{"formula": "tetragonal tungsten disilicide", "case": "(100)-oriented single crystal, current in the (100) plane at 90° to [010], completely diffuse boundary scattering at the surfaces", "xc": "r2SCAN + a Boltzmann size-effect model", "remark": "not checked against measurements; its bulk resistivity comes from a calculation that missed its lab check", "line resistivity at 295 K (5 nm CD, aspect ratio 1) [μΩ-cm]": 31.2, "line resistivity at 295 K (10 nm CD, aspect ratio 1) [μΩ-cm]": 21.6, "line resistivity at 295 K (20 nm CD, aspect ratio 1) [μΩ-cm]": 15.9}
{"formula": "2H Cu3Al martensite", "case": "top-surface normal (110), J in the surface plane, J ⊥ [001], single crystal, p = 0, b > a setting", "xc": "r2SCAN + a Boltzmann size-effect model", "remark": "not checked against measurements; its bulk resistivity comes from a calculation that missed its lab check", "line resistivity at 295 K (5 nm CD, aspect ratio 1) [μΩ-cm]": 18.9, "line resistivity at 295 K (10 nm CD, aspect ratio 1) [μΩ-cm]": 11.8, "line resistivity at 295 K (20 nm CD, aspect ratio 1) [μΩ-cm]": 8.10}
{"formula": "tetragonal pentatungsten trisilicide", "sg": "I4/mcm", "case": "no grain boundaries, completely diffuse surface scattering, orientation average", "xc": "r2SCAN + a Boltzmann size-effect model", "remark": "not checked against measurements; its bulk resistivity comes from a calculation that missed its lab check", "line resistivity at 295 K (5 nm CD, aspect ratio 1) [μΩ-cm]": 78.8, "line resistivity at 295 K (10 nm CD, aspect ratio 1) [μΩ-cm]": 62.7, "line resistivity at 295 K (20 nm CD, aspect ratio 1) [μΩ-cm]": 54.9, "line resistivity at 295 K (50 nm CD, aspect ratio 1) [μΩ-cm]": 50.6}
{"formula": "beta-WB", "sg": "Cmcm", "case": "(010) top surface, current along [001], single crystal with fully diffuse surfaces", "xc": "r2SCAN + a Boltzmann size-effect model", "remark": "not checked against measurements; its bulk resistivity comes from a calculation that missed its lab check", "line resistivity at 295 K (5 nm CD, aspect ratio 1) [μΩ-cm]": 22.5, "line resistivity at 295 K (10 nm CD, aspect ratio 1) [μΩ-cm]": 16.6, "line resistivity at 295 K (20 nm CD, aspect ratio 1) [μΩ-cm]": 13.6}